Computed values

Q: What does DFT (r2SCAN) give for Ru at the bcc Mo Σ11 (113)[1-10] symmetric tilt boundary (Γ = 1/0.99 atoms/nm²) (remark: only its sign was checked against measurements)?
A: The ΔW_sep per solute atom (Rice-Wang), solute at the most stable site of either fracture surface, negative for embrittlement is 0.11 eV and the change in work of separation per unit area (solute at its most stable site on either fracture surface) is 0.02 J/m².